formula & space group & method & electron work function [eV] \\
\hline
tetragonal MgPt$_{2}$Al$_{2}$(112) & I4/mmm, tetragonal & PBEsol & 4.1 \\